Q: What does r²SCAN give for an atomically thin sheet of NbWS₂Se₂?
A: The density of states N(E) averaged over approximately EF ± 0.2 eV is 0.467 states/eV per atom.